Calculations on the gas-phase dissociative ionization e⁻ + GaMe3(SMe2) → GaMe2(SMe2)⁺ + CH3 + 2 e⁻ with ωB97M-V//ωB97X-D3(BJ) (remark: not checked against measurements) yield a 0 K thermochemical threshold energy of 8.19 eV.
Calculations on an interstitial fluorine atom (F_i) in bixbyite In2O3 in Ia-3, #206 (defect charge -1, carrier-phonon scattering not included) with PBEsol (partly with r2SCAN force constants) + T-matrix and Boltzmann transport (remark: the same calculation in r2SCAN missed its lab check on dopants that give free carriers; the defect's scattering is probably a little low) yield a κ_L at 300 K with 1 × 10¹⁷ defects/cm³ of 12.8 W/m-K, a lattice thermal conductivity at 300 K for a defect concentration of 1 × 10¹⁸ cm⁻³ of 12.8 W/m-K, a κ_ph (T = 300 K, n_def = 1 × 10¹⁹ cm⁻³) of 12.7 W/m-K, a lattice thermal conductivity at 300 K for a defect concentration of 1 × 10²⁰ cm⁻³ of 12.0 W/m-K and a k_L (300 K, defect conc. 1e21 cm⁻³) of 8.72 W/m-K.